First-principles data

[SevenNet-0 (machine-learned potential)] ZnBi2TiO6 (#123): ΔE (vs. P4mm phase) = 212.2 meV atom⁻¹
[GFN1-xTB (tight binding)] α-tin: bulk modulus K = 59 GPa [observed: bulk modulus 42.5 GPa (semiconducting form)]
[DFT-PBE] Al3GaN4 (P3m1): lattice parameter along the a axis = 3.150 angstrom, lattice parameter c = 20.32 angstrom, density ρ = 3.931 g/cm3, mean nearest-neighbour distance = 1.914 angstrom, shortest Al–neighbor distance in the first coordination shell = 1.909 angstrom, maximum distance from Al to its first-shell neighbors = 1.913 angstrom
[MACE-MPA-0 (machine-learned potential)] NaLaTi2Se6 (Amm2): V/N = 25.5 Å3/atom
[PBE+D3(BJ)] 2H-tin(IV) sulfide (#164), under uniaxial strain of -3% in the [11-20] direction: average transverse strain = 0.836 %
[DFT-PBE] AgAl (P-6m2): formation energy from the elements = -0.05 eV atom⁻¹
[DFT-PBEsol] W2Ti2Si3Ge (Pmm2), +2% biaxial strain in the (010) plane: maximum distance from Ti to its first-shell neighbors = 3.102 angstrom, εzz (z normal to the (010) plane) = -1.739 %
[PBEsol+D3] Cd4Zn2S5Te (P3m1), at 2 GPa: V/N = 23.2 Å3/atom